DFT results

crystal	symmetry	case	theory	remark	formation energy [eV]
Sc3In2AlN6	Pmm2	neutral Al-on-In antisite (site 2 of 2), 48-atom cell, from the pure elements	BEEF-vdW	doubtful: it includes the strain energy of another functional's geometry	-2.6
TiZr₂HfS₈	Cm	neutral Hf-on-Zr antisite defect (HfZr) (site 2 of 2), relative to the pure elements, supercell of 24 atoms	PET-OMat-S+D3(BJ) (machine-learned potential)	-	-0.1